- monoclinic ordered Sn<sub>0.25</sub>Ge<sub>0.75</sub>Se<sub>0.5</sub>S<sub>0.5</sub> (Pm): DFT-PBEsol unit-cell parameter a 4.076 angstrom, length of lattice vector b 7.777 angstrom, c 5.603 angstrom, density 5.227 g/cm³, average nearest-neighbour interatomic distance 2.595 angstrom, β angle of the conventional unit cell 92.00 degrees